Relaxed structures from a DFT study of the reaction O-H* + O-Co(iPr-amd)* → (O)2Co* + HiPr-amd (later ligand exchange; following O-H* + Co(iPr-amd)2 → O-Co(iPr-amd)* + HiPr-amd; the grafted Co is bonded to one O of the surface; iPr-amd = N,N'-diisopropylacetamidinato) on amorphous SiO2 with 4.1 OH per nm²

They can include metastable forms and reference structures, such as a clean host or a free molecule. Learned potentials proposed many of the starting structures, and made any amorphous part.

A slab (C8CoH28N2O60Si29, net moment 1 μB), relaxed in r2SCAN+rVV10 with the first 34 atoms held:
128
Lattice="12.0481 0 0 -0.1842 12.0409 0 0 0 27.5" pbc="T T F"
H 6.495 8.504 6
H 1.397 2.37 6.221
H 5.891 4.253 6.189
H 11.44 11.547 6.235
O 0.269 11.591 6.618
O 0.771 2.226 6.933
O 8.161 3.645 7.092
H 10.633 4.226 7.212
Si 6.606 3.958 7.436
Si 6.571 8.685 7.449
Si 0.771 0.764 7.654
O 7.192 10.182 7.743
H 2.94 4.14 7.884
Si 9.444 3.98 8.027
O 5.941 2.668 8.148
O 7.549 7.546 8.092
O 5.076 8.57 8.086
O 2.237 0.405 8.21
O 6.488 5.182 8.481
O 9.145 0.083 8.704
O 11.695 0.874 8.784
O 9.067 5.368 8.81
O 3.884 10.753 8.875
O 9.703 2.679 8.951
Si 7.654 6.183 8.968
Si 7.948 10.878 9
Si 3.326 0.06 9.347
Si 10.2 1.178 9.301
Si 4.285 9.267 9.312
O 8.806 9.659 9.647
O 2.968 8.441 9.835
O 6.863 11.426 10.101
O 5.329 9.28 10.562
O 2.308 11.819 10.685
Si 3.032 4.289 9.32
O 3.069 5.887 9.428
O 4.474 1.158 9.658
Si 5.369 2.507 9.666
O 4.39 3.736 9.996
O 1.812 3.584 10.123
O 7.343 6.422 10.546
Si 2.869 7.007 10.54
O 6.542 2.611 10.787
O 10.355 1.105 10.904
O 1.405 6.749 11.188
Si 9.169 9.491 11.226
O 11.749 3.282 11.542
O 10.636 10.055 11.519
Si 1.32 3.303 11.643
O 4.129 7.026 11.574
O 9.045 3.196 11.736
O 9.009 7.976 11.731
Si 7.081 11.506 11.707
Si 10.455 2.388 11.898
Si 4.963 8.394 11.914
O 7.963 0.866 12.05
Si 7.617 2.444 11.991
Si 7.678 7.079 11.983
Si 1.983 0.277 12.131
O 8.121 10.349 12.111
O 1.957 1.91 12.205
O 0.296 11.813 12.368
O 6.4 7.959 12.511
O 1.759 4.566 12.594
Si 1.184 6.095 12.655
O 5.808 11.365 12.697
Si 11.367 10.631 12.838
O 3.98 9.247 12.868
O 8.013 6.052 13.184
O 11.716 6.053 13.23
O 2.704 11.587 13.258
O 10.689 1.897 13.412
O 0.124 9.358 13.421
O 7.135 2.82 13.483
O 1.904 7.201 13.619
O 10.316 11.306 13.898
Si 3.316 10.252 13.953
Si 1.079 8.425 14.34
Si 5.865 11.365 14.351
Si 10.245 0.781 14.487
H 7.944 10.546 14.595
O 8.692 1.013 14.843
Si 8.346 6.365 14.755
O 6.146 0.832 14.871
Si 7.329 1.945 14.875
Si 11.468 6.205 14.853
O 2.222 9.451 14.861
O 7.04 10.377 14.883
O 4.494 10.746 14.929
H 7.343 8.464 14.962
O 9.899 6.088 15.083
H 3.797 6.84 15.208
H 5.555 6.858 15.184
O 8.09 7.888 15.169
H 3.965 1.945 15.394
O 0.079 7.628 15.352
H 4.669 8.36 15.495
H 11.962 4.14 15.589
H 7.912 4.365 15.68
O 0.215 5.049 15.668
O 7.553 5.297 15.705
C 4.677 7.285 15.672
O 11.202 1.052 15.77
H 2.52 2.835 15.901
H 2.614 1.081 16.142
O 7.281 2.902 16.124
C 3.19 2.01 16.159
H 10.973 0.646 16.607
Co 6.075 4.278 16.665
H 2.041 5.307 17.224
C 4.73 6.997 17.17
H 5.58 1.015 17.288
N 4.959 5.584 17.384
C 3.821 2.235 17.534
H 6.802 7.528 17.463
N 4.574 3.476 17.569
H 3.762 7.272 17.608
C 4.028 4.674 17.695
H 5.679 8.876 17.68
H 4.178 0.136 17.911
C 5.824 7.808 17.856
C 4.721 1.082 17.954
C 2.625 4.99 18.091
H 3.011 2.314 18.272
H 2.131 4.124 18.526
H 2.611 5.803 18.818
H 5.822 7.625 18.932
H 5.087 1.234 18.97

A slab (C8CoH28N2O60Si29, net moment 1 μB), relaxed in r2SCAN+rVV10 with the first 34 atoms held:
128
Lattice="12.0481 0 0 -0.1842 12.0409 0 0 0 27.5" pbc="T T F"
H 6.495 8.504 6
H 1.397 2.37 6.221
H 5.891 4.253 6.189
H 11.44 11.547 6.235
O 0.269 11.591 6.618
O 0.771 2.226 6.933
O 8.161 3.645 7.092
H 10.633 4.226 7.212
Si 6.606 3.958 7.436
Si 6.571 8.685 7.449
Si 0.771 0.764 7.654
O 7.192 10.182 7.743
H 2.94 4.14 7.884
Si 9.444 3.98 8.027
O 5.941 2.668 8.148
O 7.549 7.546 8.092
O 5.076 8.57 8.086
O 2.237 0.405 8.21
O 6.488 5.182 8.481
O 9.145 0.083 8.704
O 11.695 0.874 8.784
O 9.067 5.368 8.81
O 3.884 10.753 8.875
O 9.703 2.679 8.951
Si 7.654 6.183 8.968
Si 7.948 10.878 9
Si 3.326 0.06 9.347
Si 10.2 1.178 9.301
Si 4.285 9.267 9.312
O 8.806 9.659 9.647
O 2.968 8.441 9.835
O 6.863 11.426 10.101
O 5.329 9.28 10.562
O 2.308 11.819 10.685
Si 3.018 4.296 9.326
O 3.013 5.892 9.452
O 4.469 1.166 9.66
Si 5.365 2.516 9.668
O 4.387 3.751 9.987
O 1.811 3.585 10.145
O 7.346 6.423 10.545
Si 2.85 7.018 10.567
O 6.53 2.626 10.802
O 10.355 1.098 10.903
Si 9.191 9.488 11.219
O 1.405 6.78 11.268
O 11.742 3.279 11.546
O 10.669 10.037 11.499
O 4.134 7.024 11.572
O 9.045 3.193 11.739
Si 1.311 3.309 11.662
O 9.011 7.978 11.738
Si 7.099 11.498 11.703
Si 10.453 2.38 11.898
Si 4.959 8.397 11.908
O 7.96 0.868 12.035
Si 7.615 2.445 11.996
Si 7.668 7.091 11.979
Si 2.014 0.285 12.141
O 8.165 10.367 12.104
O 1.962 1.917 12.216
O 0.334 11.801 12.38
O 6.404 7.992 12.491
O 1.715 4.569 12.632
Si 1.173 6.108 12.731
O 5.839 11.33 12.704
Si 11.417 10.598 12.814
O 3.962 9.244 12.852
O 7.963 6.078 13.199
O 11.703 6.097 13.322
O 2.766 11.619 13.264
O 10.697 1.873 13.406
O 0.192 9.324 13.364
O 7.167 2.792 13.507
O 1.931 7.177 13.708
O 10.374 11.256 13.896
Si 3.353 10.265 13.95
Si 1.123 8.446 14.363
Si 5.92 11.328 14.354
Si 10.291 0.734 14.469
H 8.032 10.72 14.679
O 8.724 0.914 14.804
Si 8.175 6.431 14.785
O 6.186 0.795 14.88
Si 7.388 1.889 14.878
Si 11.342 6.387 14.907
O 2.245 9.5 14.864
O 7.148 10.38 14.864
O 4.565 10.677 14.927
O 9.765 6.596 15.031
H 7.31 8.598 14.989
O 7.353 7.686 15.32
O 0.088 7.739 15.4
H 3.888 1.378 15.659
H 8.089 4.32 15.702
H 11.641 4.281 15.668
O 7.643 5.204 15.723
O 11.237 1.03 15.752
O 11.897 5.189 15.848
O 7.424 2.815 16.15
H 2.43 2.103 16.349
H 5.256 7.235 16.264
H 2.726 7.037 16.384
Co 6.111 4.15 16.518
H 11.098 0.535 16.56
C 3.275 1.443 16.559
H 2.888 0.446 16.787
N 4.777 5.387 16.953
H 3.438 8.524 17.022
C 4.748 6.83 17.141
C 3.352 7.448 17.178
H 5.931 0.901 17.307
N 4.65 3.289 17.394
C 4.032 4.445 17.554
H 2 5.108 17.599
C 4.108 1.984 17.722
C 5.228 1.036 18.126
H 2.847 7.291 18.131
C 2.729 4.643 18.263
H 6.583 6.837 18.287
H 4.816 0.062 18.395
C 5.569 7.233 18.364
H 5.63 8.321 18.444
H 3.449 2.094 18.593
H 2.324 3.695 18.607
H 5.776 1.434 18.981
H 2.856 5.297 19.127
H 5.115 6.844 19.28

A slab (C8CoH28N2O60Si29, net moment 1 μB), relaxed in r2SCAN+rVV10 with the first 34 atoms held:
128
Lattice="12.0481 0 0 -0.1842 12.0409 0 0 0 27.5" pbc="T T F"
H 6.495 8.504 6
H 1.397 2.37 6.221
H 5.891 4.253 6.189
H 11.44 11.547 6.235
O 0.269 11.591 6.618
O 0.771 2.226 6.933
O 8.161 3.645 7.092
H 10.633 4.226 7.212
Si 6.606 3.958 7.436
Si 6.571 8.685 7.449
Si 0.771 0.764 7.654
O 7.192 10.182 7.743
H 2.94 4.14 7.884
Si 9.444 3.98 8.027
O 5.941 2.668 8.148
O 7.549 7.546 8.092
O 5.076 8.57 8.086
O 2.237 0.405 8.21
O 6.488 5.182 8.481
O 9.145 0.083 8.704
O 11.695 0.874 8.784
O 9.067 5.368 8.81
O 3.884 10.753 8.875
O 9.703 2.679 8.951
Si 7.654 6.183 8.968
Si 7.948 10.878 9
Si 3.326 0.06 9.347
Si 10.2 1.178 9.301
Si 4.285 9.267 9.312
O 8.806 9.659 9.647
O 2.968 8.441 9.835
O 6.863 11.426 10.101
O 5.329 9.28 10.562
O 2.308 11.819 10.685
Si 3.031 4.289 9.321
O 3.07 5.887 9.428
O 4.474 1.158 9.658
Si 5.37 2.507 9.666
O 4.389 3.735 9.996
O 1.81 3.585 10.125
O 7.345 6.422 10.547
Si 2.87 7.007 10.54
O 6.543 2.614 10.788
O 10.36 1.107 10.904
O 1.407 6.749 11.19
Si 9.169 9.49 11.225
O 10.639 10.052 11.511
Si 1.321 3.304 11.646
O 11.75 3.282 11.55
O 4.13 7.027 11.574
O 9.047 3.197 11.741
O 9.01 7.976 11.733
Si 7.084 11.507 11.708
Si 10.456 2.386 11.902
Si 4.964 8.394 11.914
O 7.974 0.867 12.033
Si 7.62 2.442 11.989
Si 7.678 7.08 11.984
Si 1.985 0.278 12.131
O 8.122 10.349 12.11
O 1.959 1.91 12.205
O 0.299 11.81 12.365
O 6.401 7.962 12.51
O 1.761 4.565 12.596
Si 1.188 6.095 12.657
O 5.815 11.382 12.707
Si 11.377 10.62 12.827
O 3.987 9.249 12.871
O 8.007 6.062 13.193
O 11.719 6.058 13.231
O 2.709 11.589 13.256
O 10.689 1.887 13.415
O 0.14 9.346 13.399
O 7.134 2.801 13.484
O 1.913 7.197 13.621
O 10.33 11.286 13.895
Si 3.32 10.255 13.953
Si 1.089 8.424 14.335
Si 5.866 11.376 14.361
Si 10.248 0.759 14.479
H 7.946 10.579 14.63
O 8.686 0.964 14.811
Si 8.339 6.377 14.764
O 6.141 0.838 14.903
Si 7.347 1.928 14.874
Si 11.468 6.219 14.853
O 2.224 9.457 14.859
O 7.039 10.383 14.888
O 4.494 10.751 14.933
H 7.332 8.483 14.954
O 9.898 6.125 15.08
H 3.514 2.17 15.227
H 3.807 6.862 15.152
O 8.048 7.885 15.203
H 5.56 6.968 15.27
O 0.087 7.637 15.352
H 11.951 4.148 15.578
H 7.985 4.375 15.707
O 0.2 5.057 15.673
O 7.581 5.288 15.718
C 4.625 7.296 15.727
H 4.574 8.383 15.665
O 11.188 1.034 15.773
H 2.779 0.789 16.051
O 7.368 2.885 16.123
C 3.084 1.831 16.171
H 2.187 2.422 16.373
H 10.989 0.571 16.588
Co 6.106 4.221 16.593
H 4.964 1.339 17.032
H 2.018 5.14 17.212
N 4.86 5.426 17.249
C 4.589 6.844 17.183
C 4.107 1.96 17.3
N 4.656 3.304 17.407
C 4.007 4.448 17.567
H 3.586 7.037 17.584
H 6.617 7.421 17.638
C 2.599 4.673 18.008
C 5.611 7.608 18.019
H 5.422 8.683 17.973
H 2.113 3.744 18.286
H 3.386 0.353 18.542
C 3.577 1.424 18.632
H 2.643 1.901 18.932
H 2.583 5.345 18.869
H 5.575 7.288 19.062
H 4.311 1.578 19.423

A slab (C8CoH28N2O60Si29, net moment 3 μB), relaxed in r2SCAN+rVV10 with the first 34 atoms held:
128
Lattice="12.0481 0 0 -0.1842 12.0409 0 0 0 27.5" pbc="T T F"
H 6.495 8.504 6
H 1.397 2.37 6.221
H 5.891 4.253 6.189
H 11.44 11.547 6.236
O 0.269 11.59 6.618
O 0.771 2.226 6.933
O 8.161 3.645 7.092
H 10.634 4.226 7.212
Si 6.606 3.958 7.436
Si 6.571 8.685 7.449
Si 0.771 0.764 7.654
O 7.192 10.182 7.744
H 2.94 4.14 7.884
Si 9.444 3.98 8.027
O 5.941 2.668 8.148
O 7.549 7.546 8.092
O 5.076 8.57 8.086
O 2.237 0.405 8.21
O 6.488 5.182 8.481
O 9.145 0.083 8.704
O 11.695 0.874 8.784
O 9.067 5.368 8.81
O 3.884 10.753 8.875
O 9.703 2.679 8.951
Si 7.654 6.183 8.968
Si 7.948 10.878 9
Si 3.326 0.06 9.346
Si 10.2 1.178 9.301
Si 4.285 9.267 9.312
O 8.806 9.659 9.647
O 2.968 8.441 9.835
O 6.863 11.426 10.101
O 5.329 9.28 10.562
O 2.308 11.819 10.685
Si 3.019 4.297 9.33
O 3.028 5.892 9.46
O 4.472 1.162 9.66
Si 5.367 2.512 9.67
O 4.385 3.742 9.991
O 1.806 3.602 10.154
O 7.313 6.416 10.535
Si 2.855 7.02 10.572
O 6.526 2.613 10.817
O 10.347 1.091 10.901
Si 9.196 9.462 11.211
O 1.41 6.788 11.268
O 11.719 3.276 11.539
O 10.689 9.974 11.479
O 4.133 7.034 11.584
Si 1.285 3.317 11.663
O 8.997 7.95 11.708
Si 7.112 11.487 11.705
O 9.04 3.178 11.775
Si 10.449 2.358 11.915
Si 4.963 8.404 11.914
O 7.974 0.856 12.044
Si 7.612 2.428 12.012
Si 7.653 7.075 11.965
Si 1.999 0.283 12.135
O 8.176 10.35 12.101
O 1.937 1.919 12.21
O 0.323 11.784 12.353
O 6.408 7.994 12.495
O 1.667 4.576 12.645
Si 1.161 6.132 12.735
O 5.871 11.335 12.735
Si 11.428 10.562 12.788
O 3.981 9.27 12.856
O 7.935 6.037 13.165
O 11.695 6.187 13.312
O 0.255 9.321 13.339
O 2.75 11.63 13.271
O 10.725 1.821 13.404
O 7.14 2.748 13.529
O 1.964 7.166 13.715
O 10.345 11.2 13.832
Si 3.365 10.285 13.957
H 2.922 2.691 14.415
Si 1.171 8.453 14.362
Si 5.957 11.282 14.385
Si 10.337 0.662 14.466
H 8 10.363 14.493
Si 8.268 6.439 14.719
O 9.704 7.214 14.722
Si 11.194 6.597 14.834
O 8.794 0.965 14.851
Si 7.421 1.852 14.882
O 2.289 9.493 14.884
O 7.118 10.245 14.866
O 4.561 10.712 14.942
O 6.264 0.727 14.98
H 4.555 3.121 14.95
H 3.243 4.296 15.088
C 3.493 3.234 15.167
H 7 8.257 15.156
O 7.115 7.326 15.397
O 0.144 7.771 15.415
O 8.459 5.081 15.604
O 11.326 0.683 15.732
H 9.407 4.953 15.828
O 11.17 5.307 15.783
H 7.64 3.709 16.044
O 7.328 2.786 16.179
H 11.355 1.445 16.339
Co 0.285 4.081 16.478
H 3.427 1.654 16.602
C 3.18 2.723 16.562
N 1.747 2.877 16.805
H 5.068 3.339 17.403
C 4.005 3.467 17.61
H 3.772 4.535 17.574
H 9.326 1.461 17.732
N 11.823 2.634 17.742
C 1.071 2.272 17.775
H 9.518 3.937 18.196
H 10.509 0.326 18.396
H 2.589 0.913 18.422
C 9.962 1.248 18.595
H 3.802 3.107 18.62
C 1.648 1.327 18.776
C 10.902 2.421 18.86
H 0.947 0.517 18.975
C 10.112 3.705 19.083
H 10.776 4.548 19.284
H 9.312 1.088 19.457
H 1.838 1.845 19.719
H 11.485 2.209 19.765
H 9.427 3.593 19.925

A slab (C8CoH28N2O60Si29, net moment 1 μB), relaxed in r2SCAN+rVV10 with the first 34 atoms held:
128
Lattice="12.0481 0 0 -0.1842 12.0409 0 0 0 27.5" pbc="T T F"
H 6.495 8.504 6
H 1.397 2.37 6.221
H 5.891 4.253 6.189
H 11.44 11.547 6.236
O 0.269 11.59 6.618
O 0.771 2.226 6.933
O 8.161 3.645 7.092
H 10.634 4.226 7.212
Si 6.606 3.958 7.436
Si 6.571 8.685 7.449
Si 0.771 0.764 7.654
O 7.192 10.182 7.744
H 2.94 4.14 7.884
Si 9.444 3.98 8.027
O 5.941 2.668 8.148
O 7.549 7.546 8.092
O 5.076 8.57 8.086
O 2.237 0.405 8.21
O 6.488 5.182 8.481
O 9.145 0.083 8.704
O 11.695 0.874 8.784
O 9.067 5.368 8.81
O 3.884 10.753 8.875
O 9.703 2.679 8.951
Si 7.654 6.183 8.968
Si 7.948 10.878 9
Si 3.326 0.06 9.346
Si 10.2 1.178 9.301
Si 4.285 9.267 9.312
O 8.806 9.659 9.647
O 2.968 8.441 9.835
O 6.863 11.426 10.101
O 5.329 9.28 10.562
O 2.308 11.819 10.685
Si 3.07 4.332 9.328
O 3.221 5.927 9.364
O 4.478 1.151 9.656
Si 5.381 2.492 9.674
O 4.398 3.717 10
O 1.846 3.801 10.257
O 7.295 6.427 10.526
Si 2.937 6.994 10.512
O 6.517 2.578 10.839
O 10.317 1.069 10.899
O 1.475 6.644 11.107
Si 9.188 9.455 11.213
O 11.676 3.259 11.409
O 10.671 9.985 11.489
O 4.155 7.036 11.585
O 9.014 3.174 11.746
Si 1.216 3.35 11.673
O 8.993 7.94 11.704
Si 7.105 11.474 11.709
Si 10.421 2.36 11.88
Si 4.972 8.415 11.923
Si 7.609 2.403 12.034
Si 7.649 7.068 11.96
Si 1.97 0.303 12.123
O 7.976 0.833 12.073
O 8.156 10.326 12.102
O 1.896 1.951 12.176
O 0.281 11.838 12.306
O 6.41 7.987 12.513
Si 1.055 6.23 12.601
O 5.857 11.319 12.728
O 1.361 4.599 12.792
Si 11.396 10.622 12.785
H 3.981 3.152 12.86
O 3.978 9.28 12.852
O 11.569 6.518 12.989
O 7.929 5.985 13.116
H 3.729 4.873 13.238
O 2.697 11.627 13.266
O 10.74 1.888 13.377
H 5.323 4.163 13.401
O 0.247 9.42 13.363
C 4.261 3.968 13.527
O 7.183 2.727 13.56
O 1.912 7.223 13.568
O 10.316 11.269 13.819
Si 3.339 10.289 13.952
Si 1.136 8.468 14.323
Si 5.954 11.246 14.38
Si 10.399 0.736 14.473
H 7.962 10.259 14.497
Si 11.175 6.572 14.607
Si 8.293 6.271 14.689
O 9.668 7.141 14.725
O 8.877 1.042 14.929
Si 7.454 1.839 14.926
Co 0.884 4.079 14.893
O 2.288 9.457 14.875
O 7.071 10.165 14.854
O 4.53 10.739 14.931
O 6.331 0.679 14.975
C 3.993 3.628 14.982
H 4.591 2.75 15.248
N 2.578 3.294 15.221
O 11.345 5.088 15.167
O 0.108 7.704 15.314
H 6.918 7.953 15.251
H 9.569 4.675 15.449
O 8.603 4.864 15.444
O 7.1 7.027 15.459
H 3.771 5.672 15.633
O 11.479 0.769 15.654
H 5.435 5.089 15.673
H 11.943 1.604 15.904
C 4.401 4.807 15.862
O 7.229 2.746 16.226
H 7.661 3.621 16.161
C 2.169 2.863 16.403
N 0.832 3.038 16.508
H 4.304 4.58 16.925
H 4.016 2.023 17.094
H 10.336 3.856 17.191
H 10.519 2.127 17.545
C 3.025 2.266 17.47
H 0.209 5.463 17.612
H 2.55 1.358 17.843
C 0.268 3.321 17.841
C 10.808 3.131 17.853
H 3.135 2.948 18.315
C 0.644 4.731 18.294
H 1.727 4.877 18.303
H 0.708 2.594 18.535
H 10.424 3.302 18.86
H 0.265 4.925 19.299

A slab (CoH10O60Si29, net moment 3 μB), relaxed in r2SCAN+rVV10 with the first 34 atoms held:
100
Lattice="12.0481 0 0 -0.1842 12.0409 0 0 0 27.5" pbc="T T F"
H 6.495 8.504 6
H 1.397 2.37 6.221
H 5.891 4.253 6.189
H 11.44 11.547 6.236
O 0.269 11.59 6.618
O 0.771 2.226 6.933
O 8.161 3.645 7.092
H 10.634 4.226 7.212
Si 6.606 3.958 7.436
Si 6.571 8.685 7.449
Si 0.771 0.764 7.654
O 7.192 10.182 7.744
H 2.94 4.14 7.884
Si 9.444 3.98 8.027
O 5.941 2.668 8.148
O 7.549 7.546 8.092
O 5.076 8.57 8.086
O 2.237 0.405 8.21
O 6.488 5.182 8.481
O 9.145 0.083 8.704
O 11.695 0.874 8.784
O 9.067 5.368 8.81
O 3.884 10.753 8.875
O 9.703 2.679 8.951
Si 7.654 6.183 8.968
Si 7.948 10.878 9
Si 3.326 0.06 9.346
Si 10.2 1.178 9.301
Si 4.285 9.267 9.312
O 8.806 9.659 9.647
O 2.968 8.441 9.835
O 6.863 11.426 10.101
O 5.329 9.28 10.562
O 2.308 11.819 10.685
Si 3.013 4.292 9.33
O 3.011 5.887 9.477
O 4.473 1.166 9.665
Si 5.366 2.52 9.667
O 4.385 3.75 9.987
O 1.815 3.561 10.146
O 7.317 6.396 10.541
Si 2.841 7.023 10.581
O 6.537 2.663 10.795
O 10.386 1.097 10.895
Si 9.181 9.475 11.223
O 1.399 6.782 11.281
O 10.678 9.949 11.53
O 11.742 3.283 11.558
O 4.115 7.053 11.599
Si 1.309 3.295 11.665
O 8.985 7.957 11.703
Si 7.118 11.525 11.712
O 9.077 3.203 11.773
O 8.027 0.891 11.913
Si 10.473 2.36 11.907
Si 4.956 8.417 11.918
Si 7.64 2.448 11.965
Si 7.641 7.089 11.955
Si 1.995 0.259 12.136
O 8.165 10.37 12.111
O 1.927 1.89 12.23
O 0.333 11.722 12.327
O 6.405 8.011 12.471
O 1.721 4.553 12.627
Si 1.175 6.091 12.74
Si 11.483 10.488 12.817
O 5.905 11.492 12.796
O 4.031 9.299 12.897
O 7.909 6.108 13.213
O 11.705 6.114 13.311
O 2.711 11.597 13.286
O 10.742 1.788 13.392
O 0.281 9.233 13.372
O 7.171 2.719 13.489
O 1.997 7.106 13.72
Si 3.359 10.281 13.994
O 10.519 11.152 13.954
Si 10.326 0.622 14.433
Si 1.189 8.354 14.405
Si 5.918 11.454 14.456
O 8.726 0.687 14.583
Si 8.195 6.703 14.714
Si 7.581 1.849 14.834
Si 11.169 6.457 14.841
O 9.725 7.207 14.757
O 2.304 9.429 14.904
H 7.963 10.745 14.883
O 7.063 10.407 14.966
O 4.52 10.839 14.96
O 6.286 0.89 15.1
H 7.09 8.705 15.062
O 7.131 7.748 15.259
O 0.167 7.6 15.429
O 10.997 5.092 15.667
H 7.282 4.905 15.805
O 8.094 5.426 15.765
O 10.963 0.983 15.88
Co 9.541 4.015 15.873
H 11.915 0.981 15.999
O 8.113 2.831 15.961

A slab (CoH10O60Si29, net moment 3 μB), relaxed in r2SCAN+rVV10 with the first 34 atoms held:
100
Lattice="12.0481 0 0 -0.1842 12.0409 0 0 0 27.5" pbc="T T F"
H 6.495 8.504 6
H 1.397 2.37 6.221
H 5.891 4.253 6.189
H 11.44 11.547 6.236
O 0.269 11.59 6.618
O 0.771 2.226 6.933
O 8.161 3.645 7.092
H 10.634 4.226 7.212
Si 6.606 3.958 7.436
Si 6.571 8.685 7.449
Si 0.771 0.764 7.654
O 7.192 10.182 7.744
H 2.94 4.14 7.884
Si 9.444 3.98 8.027
O 5.941 2.668 8.148
O 7.549 7.546 8.092
O 5.076 8.57 8.086
O 2.237 0.405 8.21
O 6.488 5.182 8.481
O 9.145 0.083 8.704
O 11.695 0.874 8.784
O 9.067 5.368 8.81
O 3.884 10.753 8.875
O 9.703 2.679 8.951
Si 7.654 6.183 8.968
Si 7.948 10.878 9
Si 3.326 0.06 9.346
Si 10.2 1.178 9.301
Si 4.285 9.267 9.312
O 8.806 9.659 9.647
O 2.968 8.441 9.835
O 6.863 11.426 10.101
O 5.329 9.28 10.562
O 2.308 11.819 10.685
Si 3.01 4.292 9.33
O 3.008 5.887 9.476
O 4.474 1.166 9.665
Si 5.364 2.521 9.667
O 4.381 3.751 9.985
O 1.811 3.562 10.145
O 7.316 6.398 10.54
Si 2.842 7.024 10.582
O 6.532 2.67 10.798
O 10.388 1.102 10.896
Si 9.184 9.476 11.222
O 1.402 6.785 11.285
O 10.683 9.944 11.525
O 11.741 3.288 11.561
O 4.118 7.053 11.598
Si 1.309 3.295 11.665
O 8.984 7.959 11.704
Si 7.121 11.528 11.71
O 9.075 3.209 11.77
O 8.03 0.896 11.897
Si 10.471 2.366 11.906
Si 4.958 8.417 11.919
Si 7.639 2.451 11.963
Si 7.642 7.089 11.954
Si 1.995 0.259 12.138
O 8.171 10.376 12.11
O 1.927 1.889 12.224
O 0.332 11.72 12.327
O 6.407 8.011 12.473
O 1.725 4.552 12.626
Si 1.179 6.089 12.743
Si 11.492 10.479 12.813
O 5.911 11.497 12.796
O 4.037 9.299 12.9
O 7.912 6.102 13.207
O 11.709 6.116 13.312
O 2.717 11.594 13.281
O 10.733 1.793 13.393
O 0.294 9.225 13.361
O 7.178 2.706 13.493
O 2.003 7.098 13.727
Si 3.362 10.282 13.995
O 10.517 11.13 13.95
Si 10.334 0.609 14.41
Si 1.197 8.352 14.403
O 8.726 0.648 14.546
Si 5.924 11.444 14.455
Si 8.199 6.682 14.713
Si 7.6 1.824 14.826
Si 11.174 6.459 14.842
O 9.724 7.2 14.758
H 7.964 10.677 14.77
O 2.31 9.425 14.905
O 7.063 10.378 14.946
O 4.524 10.837 14.961
O 6.303 0.874 15.111
H 7.07 8.665 15.062
O 7.128 7.713 15.274
O 0.167 7.609 15.427
O 11.011 5.099 15.674
O 8.11 5.393 15.75
O 11.085 1.029 15.785
H 7.293 4.882 15.8
Co 9.575 3.994 15.858
O 8.165 2.787 15.955
H 11.033 0.451 16.548

A slab (CoH10O60Si29, net moment 3 μB), relaxed in r2SCAN+rVV10 with the first 34 atoms held:
100
Lattice="12.0481 0 0 -0.1842 12.0409 0 0 0 27.5" pbc="T T F"
H 6.495 8.504 6
H 1.397 2.37 6.221
H 5.891 4.253 6.189
H 11.44 11.547 6.236
O 0.269 11.59 6.618
O 0.771 2.226 6.933
O 8.161 3.645 7.092
H 10.634 4.226 7.212
Si 6.606 3.958 7.436
Si 6.571 8.685 7.449
Si 0.771 0.764 7.654
O 7.192 10.182 7.744
H 2.94 4.14 7.884
Si 9.444 3.98 8.027
O 5.941 2.668 8.148
O 7.549 7.546 8.092
O 5.076 8.57 8.086
O 2.237 0.405 8.21
O 6.488 5.182 8.481
O 9.145 0.083 8.704
O 11.695 0.874 8.784
O 9.067 5.368 8.81
O 3.884 10.753 8.875
O 9.703 2.679 8.951
Si 7.654 6.183 8.968
Si 7.948 10.878 9
Si 3.326 0.06 9.346
Si 10.2 1.178 9.301
Si 4.285 9.267 9.312
O 8.806 9.659 9.647
O 2.968 8.441 9.835
O 6.863 11.426 10.101
O 5.329 9.28 10.562
O 2.308 11.819 10.685
Si 3.021 4.301 9.321
O 3.061 5.897 9.429
O 4.467 1.16 9.652
Si 5.352 2.51 9.655
O 4.376 3.738 9.992
O 1.799 3.609 10.133
O 7.323 6.453 10.522
Si 2.87 7.012 10.551
O 6.527 2.599 10.766
O 10.351 1.122 10.906
O 1.414 6.764 11.209
Si 9.154 9.48 11.236
O 11.716 3.323 11.519
Si 1.292 3.331 11.647
O 4.14 7.025 11.571
O 10.603 10.074 11.573
O 8.996 3.203 11.723
Si 7.069 11.514 11.708
O 8.997 7.97 11.752
Si 10.422 2.434 11.858
Si 4.98 8.387 11.919
O 7.97 0.87 12.041
Si 7.576 2.441 11.982
Si 7.679 7.042 11.981
Si 1.987 0.286 12.13
O 8.099 10.341 12.12
O 1.922 1.924 12.198
O 0.294 11.825 12.359
O 6.409 7.927 12.529
O 1.691 4.582 12.622
Si 1.156 6.133 12.684
O 5.809 11.388 12.71
O 4.003 9.248 12.872
Si 11.393 10.637 12.861
O 8.005 5.898 13.048
O 11.681 6.188 13.219
O 2.708 11.59 13.255
O 10.701 1.927 13.381
O 6.994 2.791 13.445
O 0.163 9.379 13.43
O 1.925 7.205 13.649
Si 3.341 10.259 13.958
O 10.391 11.349 13.975
H 7.735 10.116 14.17
Si 10.171 0.81 14.425
Si 1.11 8.436 14.367
Si 5.893 11.351 14.372
Si 8.622 5.512 14.511
O 9.263 4.052 14.561
O 8.646 1.065 14.791
Si 7.261 1.967 14.843
Si 11.337 6.356 14.844
O 7.124 10.42 14.849
O 6.136 0.809 14.937
O 9.74 6.639 14.91
O 2.256 9.462 14.873
O 4.513 10.741 14.937
Co 10.911 3.47 15.219
O 0.097 7.69 15.389
H 6.712 6.205 15.534
O 11.807 5.02 15.59
O 7.397 5.537 15.602
O 11.051 1.415 15.723
H 7.199 3.826 16.081
O 7.134 2.858 16.159
H 10.811 1.13 16.611
